Calculated properties

[derived from HSE06, and from the study of self-trapping (r2SCAN+rVV10, with the carrier's self-interaction removed), with any spin-orbit correction] oxygen difluoride (OF2) [Aea2, orthorhombic]: calculated band gap (including any spin-orbit correction) minus the self-trapped hole level depth = 5.18 eV
[derived from HSE06, and from the study of self-trapping (r2SCAN+rVV10, with the carrier's self-interaction removed), with any spin-orbit correction] MgGa2SiN4 [I-42m]: calculated band gap (including any spin-orbit correction) minus the self-trapped hole level depth = 3.54 eV
[derived from HSE06, and from the study of self-trapping (r2SCAN, with the carrier's self-interaction removed), with any spin-orbit correction] CaSn(BO3)2 [R-3, rhombohedral]: calculated band gap (including any spin-orbit correction) minus the self-trapped hole level depth = 3.91 eV
[derived from HSE06, and from the study of self-trapping (r2SCAN, with the carrier's self-interaction removed), with any spin-orbit correction] Li3SbS4 [Pmn21]: calculated band gap (including any spin-orbit correction) minus the self-trapped hole level depth = 2.10 eV
[derived from HSE06, and from the study of self-trapping (r2SCAN+rVV10, with the carrier's self-interaction removed), with any spin-orbit correction] Ba2P2O7 [Pnma]: calculated band gap (including any spin-orbit correction) minus the self-trapped hole level depth = 4.91 eV
[derived from HSE06, and from the study of self-trapping (r2SCAN, with the carrier's self-interaction removed), with any spin-orbit correction] ordered Sr0.8Ca0.2Cl2 [Immm, orthorhombic]: calculated band gap (including any spin-orbit correction) minus the self-trapped hole level depth = 3.50 eV
[derived from HSE06, and from the study of self-trapping (r2SCAN, with the carrier's self-interaction removed), with any spin-orbit correction] BaW2O6 [C2/m, monoclinic]: calculated band gap (including any spin-orbit correction) minus the self-trapped hole level depth = 0.97 eV
[derived from HSE06, and from the study of self-trapping (r2SCAN, with the carrier's self-interaction removed), with any spin-orbit correction] LiInO2 [I41/amd]: calculated band gap (including any spin-orbit correction) minus the self-trapped hole level depth = 2.06 eV
[derived from HSE06, and from the study of self-trapping (r2SCAN+rVV10, with the carrier's self-interaction removed), with any spin-orbit correction] KCuO [I4/mmm, tetragonal]: calculated band gap (including any spin-orbit correction) minus the self-trapped hole level depth = 2.44 eV
[derived from HSE06, and from the study of self-trapping (r2SCAN, with the carrier's self-interaction removed), with any spin-orbit correction] CaLaGa3OS6 [P21, monoclinic]: calculated band gap (including any spin-orbit correction) minus the self-trapped hole level depth = 2.14 eV
[derived from HSE06, and from the study of self-trapping (r2SCAN, with the carrier's self-interaction removed), with any spin-orbit correction] Sn6SiO8 [P63mc]: calculated band gap (including any spin-orbit correction) minus the self-trapped hole level depth = 1.75 eV
[derived from HSE06, and from the study of self-trapping (r2SCAN, with the carrier's self-interaction removed), with any spin-orbit correction] scandium tantalate (ScTaO4) [C2/m, monoclinic]: calculated band gap (including any spin-orbit correction) minus the self-trapped hole level depth = 3.00 eV